ωB97M-V/SMD//B3LYP-D4 gives the aqueous oxidation of the Si-Si bond of Si(SiH3)(NH2)(OH)-SiH3 (a cluster model of silicon with nitrogen) by HO2⁻ (3 additional explicit water molecules, 1 M etchant, stepwise oxidation) (remark: this method missed its lab check; the change with temperature is unreliable) a Gibbs free energy of activation ΔG‡ at 80 °C for the greatest climb from the reactants or any previously reached minimum of 31.2 kJ/mol and a log10 k (Eyring, per bond, k in s⁻¹, 80 °C, 1 M etchant) of 8.3.
ωB97M-V/SMD//B3LYP-D4 gives the aqueous cleavage of the Ge-Si bond of GeH2(OH)-SiH3 (a cluster model of SiGe) by HF (3 further explicit waters, etchant at 1 mol/L, direct path with no adduct) (remark: this method missed its lab check; the change with temperature is unreliable; ωB97M-V's barriers for Ge and SiGe are far above those from measured etch rates) a Gibbs free energy of activation ΔG‡ at 80 °C for the greatest climb from the reactants or any previously reached minimum of 158.7 kJ/mol and a log10 k (Eyring, per bond, k in s⁻¹, 80 °C, 1 M etchant) of -10.6.
ωB97M-V/SMD//B3LYP-D4 gives the aqueous etch step in which H2O, aided by the H2PO4⁻ ion, breaks the Si-O bond of the SiO2 model cluster Si(OSiH3)F2-OSiH3 (3 additional explicit H₂O, etchant at 1 mol L⁻¹, associative reaction path) (remark: this method missed its lab check; the change with temperature is unreliable) a Gibbs free energy of activation ΔG‡ at 80 °C for the greatest climb from the reactants or any previously reached minimum of 52.3 kJ/mol, a log10 k (Eyring, per bond, k in s⁻¹, 80 °C, 1 M etchant) of 5.1, a Gibbs free energy of activation ΔG‡ at 160 °C for the greatest climb from the reactants or any previously reached minimum of 69.2 kJ/mol and a log10 k (Eyring, per bond, k in s⁻¹, 160 °C, 1 M etchant) of 4.6.
ωB97M-V/SMD//B3LYP-D4 gives the aqueous cleavage of the Ge-O bond of Ge(OH)3-OSi(OH)3 (a cluster model of SiGe's oxide) by HCl (3 further explicit waters, etchant at 1 mol/L, its parts already together, associative path) (remark: this method missed its lab check; the change with temperature is unreliable) a Gibbs free energy of activation ΔG‡ at 80 °C for the greatest climb from the reactants or any previously reached minimum of 33.4 kJ/mol and a lg(k/s⁻¹) per bond from Eyring theory at 80 °C and c(preassociated etchant) = 1 mol/L of 7.9.
ωB97M-V/SMD//B3LYP-D4 predicts that the aqueous cleavage of the Si-H bond of SiH(SiH3)2-H (a cluster model of silicon) by HF with acetic acid (with 3 extra water molecules treated explicitly, 1 mol L⁻¹ preassembled etchant, via an associative pathway) (remark: this method missed its lab check; the change with temperature is unreliable) has a Gibbs free energy of activation ΔG‡ at 80 °C for the greatest climb from the reactants or any previously reached minimum of 94.2 kJ/mol and a lg(k/s⁻¹) per bond from Eyring theory at 80 °C and c(preassociated etchant) = 1 mol/L of -1.1.
ωB97M-V/SMD//B3LYP-D4 gives the hydrolytic cleavage by H3O⁺(aq) of the P–O bond in PH(O)(OCH2CH3)-OCH2CH3 (3 additional explicit H₂O, etchant at 1 mol L⁻¹, associative reaction path) (remark: this method missed its lab check; the change with temperature is unreliable; a lower path may exist; probably too high, as the hydronium must stay beside the bond) a Gibbs free energy of activation ΔG‡ at 80 °C for the greatest climb from the reactants or any previously reached minimum of 126.9 kJ/mol, a log10 k (Eyring, per bond, k in s⁻¹, 80 °C, 1 M etchant) of -5.9, a Gibbs free energy of activation ΔG‡ at 160 °C for the greatest climb from the reactants or any previously reached minimum of 141.3 kJ/mol and a log10 k (Eyring, per bond, k in s⁻¹, 160 °C, 1 M etchant) of -4.1.
ωB97M-V/SMD//B3LYP-D4 predicts that the aqueous cleavage of the Si-Si bond of SiH(SiH3)2-SiH3 (a cluster model of silicon) by HF with HCl (3 further explicit waters, etchant at 1 mol/L, its parts already together, direct path with no adduct) (remark: this method missed its lab check; the change with temperature is unreliable) has a Gibbs free energy of activation ΔG‡ at 80 °C for the greatest climb from the reactants or any previously reached minimum of 138.0 kJ/mol and a lg(k/s⁻¹) per bond from Eyring theory at 80 °C and c(preassociated etchant) = 1 mol/L of -7.5.
ωB97M-V/SMD//B3LYP-D4 gives Si-Si bond cleavage by aqueous HF2⁻ in the Si(OSiH3)(SiH3)2-SiH3 cluster model of silicon beneath its native oxide (3 extra explicit H2O, [etchant] = 1 M, direct route, no adduct) (remark: this method missed its lab check; the change with temperature is unreliable; B3LYP-D4 and ωB97M-V disagree, so the saddle may be misplaced; a lower path may exist) a Gibbs free energy of activation ΔG‡ at 80 °C for the greatest climb from the reactants or any previously reached minimum of 105.9 kJ/mol and a log10 k (Eyring, per bond, k in s⁻¹, 80 °C, 1 M etchant) of -2.8.